{"compound": "BaSrInBiSe6", "space_group": "F-43m", "method": "DFT (PBE)", "heat of formation [eV/atom]": -0.71}
{"compound": "MoNbS4", "space_group": "P-6m2", "method": "optB88-vdW", "remark": "doubtful: it includes the strain energy of another functional's geometry", "heat of formation [eV/atom]": -1.12}
{"compound": "Ta5MoC6", "space_group": "Cmmm", "method": "MACE-MPA-0 (machine-learned potential)", "heat of formation [eV/atom]": -0.53}
{"compound": "CoPt2Cu", "space_group": "P2/m", "method": "DFT (PBEsol)", "heat of formation [eV/atom]": -0.02}